r²SCAN+rVV10 predicts that ScLiGeS4 [Pnma] has a theoretical band gap of 1.9 eV.

HSE06 gives IrMg3O6 [R-3] a theoretical band gap of 1.9 eV.

HSE06 predicts that LaFeGeO5 [C2/c] has a theoretical band gap of 3.5 eV.

an optimally tuned hybrid gives potassium cyanide (KCN) [P1] a theoretical band gap of 5.6 eV.

r2SCAN predicts that Sn7GaV14Nb10H2 [Pmm2] has a theoretical band gap of 0.0 eV.

r²SCAN+rVV10 predicts that WCr2Se5 [P63] has a theoretical band gap of 0.0 eV.

r²SCAN+rVV10 gives NaAl(CO3)2·10H2O [P-1] a theoretical band gap of 5.7 eV.

r2SCAN gives Ge2O7B2 [Cm] a theoretical band gap of 5.3 eV.